First-principles data

Task: estimate the PBE0-D3(BJ)//ωB97X-D3(BJ) result for the gas-phase dissociative electron attachment e⁻ + Mo(iPr)F5 → Mo(iPr)F4 + F⁻ (remark: not checked against measurements).
Answer: thermochemical threshold Eth(0 K) 0.05 eV

Q: What does HSE06 ΔSCF on r2SCAN+rVV10 geometries give for a Hf atom (bonded to 4 Cl, and to O of the surface) of intact adsorbed HfCl4 on dried amorphous SiO2, with strained, exposed Si and 1.4 free OH per nm² (coverage 0.69 per nm²) (remark: not checked against measurements; one small patch, and a learned potential made the glass; the surface is metastable, as it has a lower form; at best metastable, as a reacted form is lower; less sure for a transition metal in a compound)?
A: The ΔBE(Hf 4f7/2) vs. gas-phase HfCl4 (reference Hf bonded to 4 Cl) is -0.80 eV.